Q: What does rev-vdW-DF2 give for the band of the symmetric Ge-Si stretch of SiH2 bonded to two Ge (one mode per cell) at the reacting site after the step SiH2(g) → SiH2* (at neighbouring atoms of two dimers in one row (bare Ge and bare Ge)) on clean 2×1-reconstructed Si(001) surface (cell area 2.4 nm²) (remark: the product may have lower forms; less sure, as it couples to atoms that were held)?
A: The harmonic wavenumber is 297 cm-1.

Q: What does DFT (PBEsol) give for the band of the bend of OH bonded to Si (the highest in wavenumber of 3 such; one mode per cell) at the reacting site after the step O-H* + SiMe3Cl → O-SiMe3* + HCl on amorphous SiO2 with a surface OH density of 4.1 nm⁻² (cell area 1.5 nm²) (remark: such values missed their lab check in r2SCAN+rVV10; one small patch, and a learned potential made the glass; the product may have lower forms)?
A: The harmonic wavenumber is 1189 cm-1.